* ZnGaON (Pca21), at 600 K: DFT-r2SCAN cubic forces at classical thermal displacements percent of harmonic 24, four phonon percent of heat carrying phonons scattering 13, tunnelling percent of conductivity 2
* delafossite LuAgO2, at a temperature of 600 K: DFT-r2SCAN cubic forces at classical thermal displacements percent of harmonic 28, four phonon percent of heat carrying phonons scattering 33, tunnelling percent of conductivity 4
* SrYAgTe3 (Pnma), at 300 K: r²SCAN+rVV10 cubic forces at classical thermal displacements percent of harmonic 22, four phonon percent of heat carrying phonons scattering 10, tunnelling percent of conductivity 15
* SrGe2P2 (R-3m), at 300 K: r²SCAN+rVV10 cubic forces at classical thermal displacements percent of harmonic 20, four phonon percent of heat carrying phonons scattering 12, tunnelling percent of conductivity 2
* Co2SiO4 (Fd-3m), at 300 K: r²SCAN+U cubic forces at classical thermal displacements percent of harmonic 15, four phonon percent of heat carrying phonons scattering 5, tunnelling percent of conductivity 3
* PbSb2Te4 (R-3m), at a temperature of 300 K: r²SCAN+rVV10 cubic forces at classical thermal displacements percent of harmonic 23, four phonon percent of heat carrying phonons scattering 11, tunnelling percent of conductivity 18
* TiMnIrSi (F-43m), at 600 K: DFT-r2SCAN cubic forces at classical thermal displacements percent of harmonic 15, four phonon percent of heat carrying phonons scattering 7, tunnelling percent of conductivity 2
* LaCuZnP2 (P3m1), at a temperature of 600 K: DFT-r2SCAN cubic forces at classical thermal displacements percent of harmonic 29, four phonon percent of heat carrying phonons scattering 36, tunnelling percent of conductivity 6
* K2Zn3(SeO3)4 (C2/c), at a temperature of 300 K: DFT-r2SCAN cubic forces at classical thermal displacements percent of harmonic 17, four phonon percent of heat carrying phonons scattering 25, tunnelling percent of conductivity 51
* gallosilicate bromide sodalite (Na4Ga3Si3O12Br), at a temperature of 300 K: DFT-r2SCAN cubic forces at classical thermal displacements percent of harmonic 15, four phonon percent of heat carrying phonons scattering 18, tunnelling percent of conductivity 15
* Ba6ZrS8 (Fm-3m), at 300 K: r²SCAN+rVV10 cubic forces at classical thermal displacements percent of harmonic 19, four phonon percent of heat carrying phonons scattering 5, tunnelling percent of conductivity 6
* Mg2GeSe4 (I-42m), at a temperature of 600 K: r²SCAN+rVV10 cubic forces at classical thermal displacements percent of harmonic 26, four phonon percent of heat carrying phonons scattering 19, tunnelling percent of conductivity 8